First-principles data

* UCa<sub>2</sub>N<sub>3</sub> (Immm, #71): r2SCAN shifted to the HSE06 gap refractive index at long wavelengths 2.48, electronic permittivity 6.16, refractive index at 589 nm 2.63, birefringence at long wavelengths 0.196, birefringence at 589 nm 0.209, onset of direct absorption at 1 per μm 2.56 eV
* CuCaBaF<sub>6</sub> (Imma, #74): r2SCAN shifted to the HSE06 gap refractive index at long wavelengths 1.48, electronic permittivity 2.18, refractive index at 589 nm 1.48, birefringence at long wavelengths 0.049, birefringence at 589 nm 0.051, Abbe number 94
* Ag<sub>5</sub>La (P6/mmm, #191): DFT-r2SCAN nearest neighbours (Ag–Ag) 2.80 Å, nearest neighbours (La–Ag) 3.24 Å
* KCe₂CuS₅ (I4/mcm, tetragonal): DFT-r2SCAN calculated band gap 0.29 eV
* ZrHg<sub>2</sub>S<sub>2</sub> (P-3m1, #164): r2SCAN+rVV10 nearest neighbours (Zr–S) 2.56 Å, nearest neighbours (Hg–Hg) 3.26 Å
* Bi<sub>12</sub>Ni<sub>4</sub>Ba (Im-3, #204): r2SCAN+rVV10 mean Bader charge (Ba) 1.19 e, mean Bader charge (Ni) -0.26 e, mean Bader charge (Bi) -0.01 e
* Hf<sub>2</sub>NiS<sub>4</sub> (Cm, #8): DFT-r2SCAN electron density of states mass 2.8 m_e, effective density of conduction states at 300 K 1.2e+20 per cm³, distance to the next conduction band 0.31 eV, hole mass 0.59 m_e, hole density of states mass 0.61 m_e, effective density of valence states at 300 K 1.2e+19 per cm³
* stannite-type MnCu<sub>2</sub>GeTe<sub>4</sub>: DFT-HSE06 calculated least direct gap 0.85 eV
* In2Sn2Te5 (C2/m): r2SCAN + spin-orbit coupling valence spin splitting 0.00 meV, valence spin splitting coefficient α 0.00 eV Å, conduction spin splitting 0.00 meV, conduction spin splitting coefficient α 0.00 eV Å
* SrZnSnP<sub>2</sub>O<sub>8</sub> (P-1, #2): r2SCAN shifted to the HSE06 gap refractive index at 589 nm (at 33° from b) 1.77, refractive index at 589 nm (at 35° from c) 1.79, refractive index at 589 nm (at 32° from a) 1.83
* Ti3TaGa2C2 (P3m1): DFT-r2SCAN bulk modulus 166 GPa
* Ho<sub>2</sub>TbRb<sub>3</sub>Se<sub>6</sub> (C2/m, #12): DFT-HSE06 (remark: 4f levels left out) calculated least direct gap 3.24 eV
* AuCuPt<sub>2</sub> (C2/m, #12): DFT-r2SCAN calculated band gap 0.00 eV
* Sn<sub>2</sub>NiLa<sub>5</sub> (Pbam, #55): DFT-r2SCAN interband ε2 (3 eV) 12, interband ε2 (5 eV) 7.6
* Ga<sub>3</sub>Mg<sub>9</sub>La (C2/m, #12): DFT-r2SCAN field gradient Vzz (La) -4.63 ×10²¹ V/m², field gradient's asymmetry (La) 0.19, quadrupole coupling size (La) 23.1 MHz, highest NQR line (La) 4.93 MHz
* SnRh<sub>4</sub>Sr<sub>2</sub>Ge<sub>3</sub> (P-4m2, #115), 119Sn Mössbauer spectroscopy: DFT-r2SCAN isomer shift against CaSnO3 or SnO2 (Sn) 1.75 mm/s, quadrupole splitting (Sn) 1.13 mm/s, field gradient Vzz (Sn) -13.6 ×10²¹ V/m², field gradient's asymmetry (Sn) 0.00
* Pb<sub>2</sub>HgO<sub>6</sub>S (C2, #5): DFT-r2SCAN nearest neighbours (S–O) 1.48 Å, nearest neighbours (Hg–O) 2.01 Å, nearest neighbours (Pb–O) 2.29 Å
* Sr2NiAgSn4 (Amm2): DFT-r2SCAN unscreened plasma energy of free electrons 4.22 eV, least unscreened plasma energy over polarisations 3.29 eV, lowest plasmon 12.21 eV, sunlight absorbed by an opaque piece 47 %, daylight through a 10 nm film 31 %, width of hyperbolic range 0.00 eV
* CaIrZnGe (R3m): DFT-r2SCAN volume 20.2 Å³/atom
* GaCrS3 (Pnma): DFT-r2SCAN field gradient Vzz (Ga) -1.13 ×10²¹ V/m², field gradient's asymmetry (Ga) 0.93, quadrupole coupling size (Ga) 4.66 MHz, highest NQR line (Ga) 2.64 MHz, field gradient Vzz (Cr) 1.02 ×10²¹ V/m², field gradient's asymmetry (Cr) 0.57
* In<sub>2</sub>Zn<sub>3</sub>La<sub>3</sub> (Cmcm, #63): DFT-r2SCAN volume 26.0 Å³/atom
* Cs<sub>2</sub>TeI<sub>4</sub>Cl<sub>2</sub> (I4/mmm, #139): r2SCAN+rVV10 distance to the next valence band 0.60 eV
* HfZnCs<sub>2</sub>S<sub>4</sub> (Fddd, #70): r2SCAN+rVV10 electron mass (along a) 0.92 m_e, electron mass (along b) 1.0 m_e, electron mass (along c) 1.9 m_e
* Ag8Te3Se (P1): DFT-r2SCAN bulk over shear modulus 3.62, longitudinal sound speed 2.65 km/s, transverse sound speed 1.19 km/s, mean sound speed 1.34 km/s, Debye temperature 140 K, minimum lattice thermal conductivity 0.34 W/(m K)